Task: estimate the PBEsol result for RbSrCO3F (P-6m2) ((10-10)-plane biaxial strain: +1%).
Answer: elastic strain energy 0.957 meV per atom and ⟨σ_∥⟩ (tension positive) 0.914 GPa

Task: estimate the r²SCAN result for Na2Ag3Br5 (C2/m).
Answer: mean atomic volume 25 Å³/atom

Q: What does HSE06 give for Bi3SbO2Se4 (Cm) (remark: doubtful: it includes the strain energy of another functional's geometry)?
A: The mixing energy relative to Bi2OSe2 and Sb2OSe2 in the Cmc21 structure is -18.86 meV per atom.

Task: estimate the HSE06 result for Ca3Si5 (P-62m).
Answer: density of electronic states g(E) within roughly 0.2 eV on either side of the Fermi level 0.309 states/eV per atom, G_Hill 41.20 GPa, aggregate Young's modulus Y (VRH) 97.99 GPa, elastic constant C11 114.0 GPa, elastic constant C12 21.25 GPa and elastic constant C13 25.95 GPa

Task: estimate the WC result for TlAuI2 (C2/m) (under uniaxial strain of +1% in the [001] direction, other dimensions fixed).
Answer: calculated lowest direct bandgap 2.098 eV

Task: estimate the PBEsol result for Ag5In (R32).
Answer: mean atomic volume 17 Å³/atom

Task: estimate the HSE06 result for Ti8Mg3Cd (C2/m).
Answer: maximum zone-centre vibrational frequency of the computational cell 334.1 cm^-1 and mixing energy relative to Ti2Mg and Ti2Cd in the I4/mmm structure -10.88 meV per atom

Task: estimate the MACE-MPA-0 (machine-learned potential) result for In4NAs3 (Amm2).
Answer: mean atomic volume 26 Å³/atom

Task: estimate the LDA result for vacancy-ordered double perovskite Rb2SnBr6.
Answer: calculated electronic band gap 1.1 eV

Q: What does PBEsol give for HgZn4Se2Te3 (R3m) (-1.2% uniaxial strain along [11-20])?
A: The mean atomic volume is 27 Å³/atom.

Q: What does r²SCAN give for YZn4Ag (F-43m)?
A: The mean atomic volume is 17 Å³/atom.

Task: estimate the r2SCAN+D3(BJ) result for Y2In2S (R-3m) (-1% biaxial strain in the (0001) plane).
Answer: density of electronic states g(E) within roughly 0.2 eV on either side of the Fermi level 0.561 states/eV per atom, elastic strain energy 1.486 meV per atom and ⟨σ_∥⟩ (tension positive) -0.941 GPa

Task: estimate the PET-OMat-S (machine-learned potential) result for SnSi2Ge3 (I-4m2) (uniaxial strain ∥ [001]: -1%).
Answer: mean atomic volume 24 Å³/atom

Task: estimate the HSE06 result for CsVS3 (C2221).
Answer: average electron effective mass 0.34 mₑ

Q: What does MACE-MPA-0 (machine-learned potential) give for TaRuFe4 (F-43m)?
A: The G_Hill is 78.87 GPa, the aggregate Young's modulus Y (VRH) is 203.5 GPa, the elastic constant C11 is 257.1 GPa, the elastic constant C12 is 113.7 GPa, the elastic constant C44 is 84.01 GPa and the Poisson's ratio from the Hill-averaged bulk and shear moduli is 0.290.

Task: estimate the SevenNet-0 (machine-learned potential) result for Ca3CoO6 (C2/m).
Answer: mean atomic volume 13 Å³/atom

Task: estimate the SCAN result for MgRh2CuB (P4/mmm) (on the lattice of MgRh2PtB).
Answer: density of electronic states g(E) within roughly 0.2 eV on either side of the Fermi level 0.176 states/eV per atom

Q: What does LDA (VWN) give for Sn2S2SeTe (P3m1) (uniaxial strain ∥ [1-100]: -1%)?
A: The density of electronic states g(E) within roughly 0.2 eV on either side of the Fermi level is 0.234 states/eV per atom.

Task: estimate the PBEsol result for ScCuOTe (P4/nmm).
Answer: mean atomic volume 16 Å³/atom

Q: What does HSEsol+SOC give for SrNiSiN (P4/nmm) (on the lattice of SrNiGeN) (remark: doubtful)?
A: The density of electronic states g(E) within roughly 0.2 eV on either side of the Fermi level is 0.156 states/eV per atom.

Q: What does CHGNet 0.3.0 (machine-learned potential) give for cubic perovskite CsCaBr3 (Pm-3m)?
A: The mean atomic volume is 39 Å³/atom.

Task: estimate the TM result for MgYZn2 (Fm-3m).
Answer: E_form -0.3 eV/atom

Task: estimate the PBEsol+D3 result for CsAuCdSe2 (Cmme) (remark: doubtful: it includes the strain energy of another functional's geometry).
Answer: E_form -0.7 eV/atom

Task: estimate the TASK result for CaRh2O6 (P-31m).
Answer: density of electronic states g(E) within roughly 0.2 eV on either side of the Fermi level 0.488 states/eV per atom, electron spin polarization in an energy window around E_F -72.46 % and largest single-site spin moment (m_max) 1.042 Bohr magnetons